| compound | symmetry | functional | magnetic moment [μ_B/atom] |
|---|---|---|---|
| Cs2CoCrS4 | Fddd | r²SCAN+rVV10 | 0.00 |